{"formula": "In2GaAl4PAs6", "sg": "Cm", "xc": "MACE-MPA-0 (machine-learned potential)", "average volume per atom [A^3/atom]": 24.6}